Calculated properties

4H-SiC, P-B pair (P_C–B_C), 4H polytype, charge +1, spin 1/2, on the quasi-cubic site of C and the quasi-cubic site of C, about C1 symmetry, nucleus: P with 4 Si at 2.15 to 2.17 Å, part of the defect, 3.02 Å from the atom with the most spin by PBEsol on HSE06 geometries (remark: the isotropic part lacks core polarization; in a test radical the isotropic part was over 25% off the all-electron value) => isotropic ³¹P hyperfine coupling constant 56.1 MHz, ³¹P dipolar HFC A_dip (A∥ = A_iso + 2A_dip) 34.4 MHz
GaP, Hf-for-Ga substitution (Hf_Ga), charge -1, spin 1, about C3v symmetry, nucleus: P with 4 Ga at 2.35 to 2.36 Å, 5.98 Å from the atom with the most spin, mean of 6 alike by r²SCAN on HSE06 geometries (remark: the isotropic part lacks core polarization) => isotropic ³¹P hyperfine coupling constant 13.2 MHz, ³¹P dipolar HFC A_dip (A∥ = A_iso + 2A_dip) 0.91 MHz
InP, vacancy-N pair (Vac_P–N_P), charge 0, spin 1/2, about C1 symmetry, nucleus: P with 4 In at 2.54 to 2.63 Å, 6.3 Å from the atom with the most spin by PBEsol on HSE06 geometries (remark: this charge is never the stable one; the isotropic part lacks core polarization; in a test radical the isotropic part was over 25% off the all-electron value) => isotropic ³¹P hyperfine coupling constant 57.9 MHz, ³¹P dipolar HFC A_dip (A∥ = A_iso + 2A_dip) 2.19 MHz